First-principles data

At the r2SCAN level, a germanium dopant on a silicon site in Sc6PdSi2 (space group P31m) (1 in 6) (remark: doubtful: the cells may differ in a second way, such as a distortion that only some of them made, so their differences needn't come from the stated change) shows a substitutional energy of -0.40 eV.

According to HLE16, Ca4GeS5(100) surface (space group I4) (8.9 Å film) has a calculated direct gap E_g,dir of 3.146 eV.